Simulation summary

## a-HfO2 slab with 6.7 surface OH per nm², reaction Ru(dmpd)2 → Ru(dmpd)* + dmpd* (Ru(dmpd)2 = bis(2,4-dimethylpentadienyl)ruthenium), A = 1.19 nm², P = 10 Pa
transition-state theory on rev-vdW-DF2//r2SCAN+rVV10 results
remark: this method missed its lab check on sticking probabilities; a lower path may exist; crowded by its periodic images; one patch of a glass that a learned potential made; other bonds change too; the product can fall back, so it assumes a further step that takes 1 s; the saddle may be that of another motion; with estimated vibrations
log₁₀ of the net reaction rate per surface site (s⁻¹) at 150 °C, side reactions ignored: -32.6
log₁₀ of the net reaction rate per surface site (s⁻¹) at 250 °C, side reactions ignored: -29.1
log₁₀ of the net reaction rate per surface site (s⁻¹) at 350 °C, side reactions ignored: -26.8
log₁₀ of the net reaction rate per surface site (s⁻¹) at 450 °C, side reactions ignored: -25.1

## clean Mo(110), reaction MoCl5 → MoCl4* + Cl* at a full inhibitor layer of imidazole (bound by imidazole → C3H3N2* + ½ H2; 5.9 per nm²), A = 1.54 nm², P = 10 Pa
transition-state theory on rev-vdW-DF2//r2SCAN+rVV10 results
remark: not checked against measurements; each molecule is taken to wait as the bound ion; the adsorbed precursor is ionized, so this holds only at about one per cell; the product can fall back, so it assumes a further step that takes 1 s; with estimated vibrations
log₁₀ of the net reaction rate per surface site (s⁻¹) at 250 °C, side reactions ignored: -5.7
log₁₀ of the net reaction rate per surface site (s⁻¹) at 400 °C, side reactions ignored: -4.6
log₁₀ of the net reaction rate per surface site (s⁻¹) at 550 °C, side reactions ignored: -4.0

## bare TiN(100) slab, reaction [CH3O]* + Mo(NtBu)2(NMe2)2 → NMe2* + [CH3O]Mo(NtBu)2(NMe2) (Mo(NtBu)2(NMe2)2 = bis(tert-butylimido)bis(dimethylamido)molybdenum) at a full inhibitor layer of trimethoxy(propyl)silane (bound by Si(nPr)(OMe)3 → SiC5H13O2* + CH3O*; 1.7 per nm²), A = 1.78 nm², P = 10 Pa
transition-state theory on rev-vdW-DF2//r2SCAN+rVV10 results
remark: not checked against measurements; a higher saddle may lie on the way; an unconfirmed saddle; its electronic state is in doubt; with estimated vibrations
log₁₀ of the net reaction rate per surface site (s⁻¹) at 150 °C, side reactions ignored: -24.1
log₁₀ of the net reaction rate per surface site (s⁻¹) at 250 °C, side reactions ignored: -20.9
log₁₀ of the net reaction rate per surface site (s⁻¹) at 350 °C, side reactions ignored: -18.7

## amorphous Si3N4 with surface densities of 4.3 NH2 and 4.3 NH per nm², reaction N-H* + MoOF4 → N-MoOF3* + HF at a full inhibitor layer of acetylacetone (enol) (bound by Hacac + NH2* → C5H7O2* + NH3; 3.4 per nm²), A = 1.16 nm², P = 10 Pa
transition-state theory on HSE06-D3(BJ)//r2SCAN+rVV10 results
remark: not checked against measurements; from a constrained structure, not a true saddle; its edge-sharing tetrahedra may be unusually reactive; one patch of a glass that a learned potential made; the slab has a lower form; with estimated vibrations
log₁₀ of the net reaction rate per surface site (s⁻¹) at 250 °C, side reactions ignored: -6.2
log₁₀ of the net reaction rate per surface site (s⁻¹) at 400 °C, side reactions ignored: -4.5
log₁₀ of the net reaction rate per surface site (s⁻¹) at 550 °C, side reactions ignored: -3.4

## clean W(110), reaction Mo(CO)6 → Mo(CO)5* + CO* at a full inhibitor layer of iodoethane (bound by EtI → C2H4* + I* + ½ H2; 2.7 per nm²), less one molecule per cell,, A = 1.48 nm², P = 10 Pa
transition-state theory on r2SCAN+rVV10 results
remark: not checked against measurements; an upper limit; other bonds change too; the inhibitors move aside, over an unknown barrier; the reference layer relaxed to a lower form; with estimated vibrations
log₁₀ of the net reaction rate per surface site (s⁻¹) at 150 °C, side reactions ignored: 4.2
log₁₀ of the net reaction rate per surface site (s⁻¹) at 250 °C, side reactions ignored: 4.2
log₁₀ of the net reaction rate per surface site (s⁻¹) at 350 °C, side reactions ignored: 4.1

## clean Ru(0001), reaction C4H9S* + NH3 → BuSH + NH2* at a full inhibitor layer of butanethiol (bound by BuSH → C4H9S* + ½ H2; 5.7 per nm²), A = 1.57 nm², P = 10 Pa
transition-state theory on rev-vdW-DF2//r2SCAN+rVV10 results
remark: r2SCAN+rVV10 missed its lab check on layers' densities and losses; a higher saddle may lie on the way; includes a rearrangement of the surface; the loss may only thin the layer
log₁₀ of the net reaction rate per surface site (s⁻¹) at 150 °C, side reactions ignored: -14.2
log₁₀ of the net reaction rate per surface site (s⁻¹) at 250 °C, side reactions ignored: -11.3
log₁₀ of the net reaction rate per surface site (s⁻¹) at 350 °C, side reactions ignored: -9.4
log₁₀ of the net reaction rate per surface site (s⁻¹) at 450 °C, side reactions ignored: -7.9

## a-TiO2 slab with 4.1 surface OH per nm², reaction O-H* + HfCl4 → O-HfCl3* + HCl at a full inhibitor layer of 3-hexyne (bound by hexyne + H* → C6H11*; 2.7 per nm²), A = 1.46 nm², P = 10 Pa
transition-state theory on HSE06-D3(BJ)//r2SCAN+rVV10 results
remark: not checked against measurements; a higher saddle may lie on the way; an unconfirmed saddle; one patch of a glass that a learned potential made; the rate leaves out the wait in a deeper state, so may be far too fast; the separated products may be too high; with estimated vibrations
log₁₀ of the net reaction rate per surface site (s⁻¹) at 150 °C, side reactions ignored: -0.6
log₁₀ of the net reaction rate per surface site (s⁻¹) at 250 °C, side reactions ignored: 2.5
log₁₀ of the net reaction rate per surface site (s⁻¹) at 350 °C, side reactions ignored: 4.0

## clean Co(0001), reaction [C6H5N]H* + MoO2Cl2 → [C6H5N]MoOCl2(OH)* at a full inhibitor layer of aniline (bound by aniline → C6H6N* + ½ H2; 2.0 per nm²), less one molecule per cell,, A = 1.47 nm², P = 10 Pa
transition-state theory on optB88-vdW//r2SCAN+rVV10 results
remark: not checked against measurements; a higher saddle may lie on the way; an upper limit; other bonds change too; with estimated vibrations
log₁₀ of the net reaction rate per surface site (s⁻¹) at 250 °C, side reactions ignored: 4.2
log₁₀ of the net reaction rate per surface site (s⁻¹) at 400 °C, side reactions ignored: 4.2
log₁₀ of the net reaction rate per surface site (s⁻¹) at 550 °C, side reactions ignored: 3.9

## a-SiO2 slab with 4.1 surface OH per nm², reaction [C2H2N3]* + Ru(tmm)(CO)3 → [C2H2N3]Ru(tmm)(CO)2* + CO (Ru(tmm)(CO)3 = tricarbonyl(trimethylenemethane)ruthenium) at a full inhibitor layer of 1,2,4-triazole (bound by triazole + OH* → C2H2N3* + H2O; 3.4 per nm²), less one molecule per cell,, A = 1.45 nm², P = 10 Pa
transition-state theory on rev-vdW-DF2//r2SCAN+rVV10 results
remark: not checked against measurements; from a constrained structure, not a true saddle; one patch of a glass that a learned potential made; the slab has a lower form; with estimated vibrations
log₁₀ of the net reaction rate per surface site (s⁻¹) at 150 °C, side reactions ignored: -17.3
log₁₀ of the net reaction rate per surface site (s⁻¹) at 250 °C, side reactions ignored: -14.1
log₁₀ of the net reaction rate per surface site (s⁻¹) at 350 °C, side reactions ignored: -12.0

## a-Ta2O5 slab with 4.7 surface OH per nm², reaction [C2H3O2]* + MoCl5 → Cl* + [C2H3O2]MoCl4* at a full inhibitor layer of acetic acid (bound by AcOH + OH* → C2H3O2* + H2O; 3.9 per nm²), A = 1.27 nm², P = 10 Pa
transition-state theory on HSE06-D3(BJ)//r2SCAN+rVV10 results
remark: not checked against measurements; from a constrained structure, not a true saddle; in the adsorbed product the ligand only bridges to the surface; one patch of a glass that a learned potential made; other bonds change too; the product can fall back, so it assumes a further step that takes 1 s; the slab has a lower form; with estimated vibrations
log₁₀ of the net reaction rate per surface site (s⁻¹) at 250 °C, side reactions ignored: 1.0
log₁₀ of the net reaction rate per surface site (s⁻¹) at 400 °C, side reactions ignored: -1.6
log₁₀ of the net reaction rate per surface site (s⁻¹) at 550 °C, side reactions ignored: -3.7

## a-Al2O3 slab with 7.2 surface OH per nm², reaction [C6H6N]* + MoOCl4 → Cl* + [C6H6N]MoOCl3 at a full inhibitor layer of aniline (bound by aniline + OH* → C6H6N* + H2O; 4.5 per nm²), A = 1.11 nm², P = 10 Pa
transition-state theory on rev-vdW-DF2//r2SCAN+rVV10 results
remark: not checked against measurements; a higher saddle may lie on the way; from a constrained structure, not a true saddle; in the adsorbed product the ligand only bridges to the surface; one patch of a glass that a learned potential made; the adsorbed precursor is ionized, so this holds only at about one per cell; the constraint may raise the top; the slab has a lower form; with estimated vibrations
log₁₀ of the net reaction rate per surface site (s⁻¹) at 250 °C, side reactions ignored: -30.2
log₁₀ of the net reaction rate per surface site (s⁻¹) at 400 °C, side reactions ignored: -23.6
log₁₀ of the net reaction rate per surface site (s⁻¹) at 550 °C, side reactions ignored: -19.4

## hydroxylated m-ZrO2(-111) with 4.5 × 10¹⁴ bridging OH/cm², reaction O-[C3H9Si]* + HfCl4 → O-HfCl3* + [C3H9Si]Cl at a full inhibitor layer of (dimethylamino)trimethylsilane (bound by SiMe3(NMe2) + H* → SiC3H9* + C2H7N; 3.0 per nm²), less one molecule per cell,, A = 1.33 nm², P = 10 Pa
transition-state theory on ωB97M-V//r2SCAN+rVV10 results
remark: not checked against measurements; with estimated vibrations
log₁₀ of the net reaction rate per surface site (s⁻¹) at 150 °C, side reactions ignored: -3.7
log₁₀ of the net reaction rate per surface site (s⁻¹) at 250 °C, side reactions ignored: -0.5
log₁₀ of the net reaction rate per surface site (s⁻¹) at 350 °C, side reactions ignored: 1.7

## clean Cu(111), reaction SiH2I2 → SiH2I* + I* at a full inhibitor layer of aniline (bound by aniline → C6H6N* + ½ H2; 5.4 per nm²), A = 1.48 nm², P = 10 Pa
transition-state theory on rev-vdW-DF2//r2SCAN+rVV10 results
remark: not checked against measurements; from a constrained structure, not a true saddle; the final products' energy is unknown; with estimated vibrations
log₁₀ of the net reaction rate per surface site (s⁻¹) at 250 °C, side reactions ignored: -29.4
log₁₀ of the net reaction rate per surface site (s⁻¹) at 400 °C, side reactions ignored: -22.7
log₁₀ of the net reaction rate per surface site (s⁻¹) at 550 °C, side reactions ignored: -18.3